{"compound": "thermal ALD of rhodium films on Rh(111) from Rh(CH₂CHCH₂)₃, with HCOOH as the second reactant", "system": "doses: 10 Pa for 2 s then 100 Pa for 10 s, with 5 s purges", "method": "a mean-field microkinetic model on r2SCAN+rVV10//rev-vdW-DF2 (worse than guessing on published processes)", "remark": "this model missed its lab check; the model has no sink for the precursor's carbon, so any that stays limits growth; the slab's lower magnetic state isn't used; no growth of Rh, with solid C favoured; that may be false, as this functional puts deposition too far uphill", "net Rh growth per cycle (100 °C) [atoms/nm²]": 0.00, "net Rh growth per cycle (200 °C) [atoms/nm²]": 0.011, "net Rh growth per cycle (300 °C) [atoms/nm²]": 0.14}
{"compound": "RhSi deposition by thermal ALD on (011)-oriented, silicon-terminated RhSi (isostructural with MnP, b < a < c) exposed successively to RhF₆, SiH₄ and H₂ in each cycle", "system": "doses: 10 Pa for 2 s then 100 Pa for 10 s then 100 Pa for 10 s, with 5 s purges", "method": "a mean-field microkinetic model on RPBE//rev-vdW-DF2 (worse than guessing on published processes)", "remark": "this model missed its lab check; some by-products' volatility is assumed; saturation is unsure, as dense layers rebuild the surface; etching; that may be false, as this functional puts deposition too far uphill; the amount may depend on the film's assumed reach; etching may be this functional's error", "net Rh growth per cycle (400 °C) [atoms/nm²]": -7.5, "net Si growth per cycle (400 °C) [atoms/nm²]": -7.5}